DFT results

HSE06+D3 predicts that In3AlS6 (Cm) (at 6 GPa) has a cell volume per atom of 20 Å³/atom.